DFT results

r²SCAN+rVV10//rev-vdW-DF2 predicts that the reaction SiCl₃OC(CH₃)(CHC(CH₃)(O))* → SiCl₂OC(CH₃)(CHC(CH₃)(O))* + Cl* on Sc/Si-terminated ScSi(010) (axes c < a < b) (remark: the same calculation in rev-vdW-DF2 missed its lab check; it probably has a faster way to split) has a transition-state energy referenced to the vapour-phase reactant of -3.25 eV. DFT-r2SCAN gives a Ga atom (bonded to 5 O; 3.75 Å from the defect) at an O vacancy holding one H (charge -1; as H on metal; the missing O was bonded to 2 In and 1 Ga; nearest metals Ga at 1.9 Å, In at 2.3 Å, In at 2.3 Å, In at 3.3 Å and In at 3.5 Å) in In-Ga-Zn oxide (amorphous, 3:2:1 metal atomic ratio) (remark: such values missed their lab check; a learned potential made the glass; it may ionize in a larger cell; metals trap two of the electrons, and in HSE06 such forms are almost never as stable as charge +1; the sign means little, as η is near 1) a ⁷¹Ga quadrupole coupling constant (C_Q) of 15.8 MHz and an electric field gradient asymmetry parameter of 0.91.